ωB97M-V/SMD//B3LYP-D4 gives Ti silicate Ti-O scission by HF with H3O⁺ (aqueous, cluster model Ti(OSiH3)2(OH)-OSiH3) (3 further explicit waters, etchant at 1 mol/L, its parts already together, a path on which the metal first binds the new group) (remark: this method missed its lab check; includes the metal's uptake of water; the metal may hold too few waters; forms with a further bridge, which can be much lower, were left out) an electronic energy of the post-reactive complex measured from the reactants at infinite separation of -122.6 kJ mol⁻¹. ωB97M-V/SMD//B3LYP-D4 gives the aqueous cleavage of the Si-O bond of Si(OSiH3)(OH)2-OH (a cluster model of SiO2) by F⁻ with NH4⁺ (3 further explicit waters, etchant at 1 mol/L, its parts already together, associative path) (remark: this method missed its lab check) an electronic energy of the post-reactive complex measured from the reactants at infinite separation of -47.5 kJ mol⁻¹. ωB97M-V/SMD//B3LYP-D4 gives Si-N bond breaking in silicon nitride (modeled by the cluster Si(NH2)(OH)2-NHSiH3) by an aqueous F⁻/NH4⁺ etchant (3 further explicit waters, etchant at 1 mol/L, its parts already together, associative path) (remark: this method missed its lab check) an electronic energy of the post-reactive complex measured from the reactants at infinite separation of -108.5 kJ mol⁻¹. ωB97M-V/SMD//B3LYP-D4 gives the splitting of the silicon model compound Si(OH)3-SiH2SiH3 at the Si-Si bond by the F⁻ anion in water (3 further explicit waters, etchant at 1 mol/L, associative path) (remark: this method missed its lab check) an electronic energy of the post-reactive complex measured from the reactants at infinite separation of -145.9 kJ mol⁻¹.